Simulation summary

At the transition-state theory on ωB97M(2)//PBE0-D3(BJ) level, the gas-phase reaction Mo(Me-amd)3 + NH3 → Mo(NH2)(Me-amd)2 + HMe-amd (Me-amd: N,N'-dimethylacetamidinato) (remark: not checked against measurements; the saddle lies below the separated products; a ground state's spin is unsure; the reactants first form a complex; the barrier from the reactants' complex may be much higher) shows a decadic logarithm of the rate per molecule (s⁻¹) at T = 200 °C with 100 Pa of the co-reactant of -2.9, a decadic logarithm of the rate per molecule (s⁻¹) at T = 300 °C with 100 Pa of the co-reactant of -0.8 and a decadic logarithm of the rate per molecule (s⁻¹) at T = 400 °C with 100 Pa of the co-reactant of 0.8.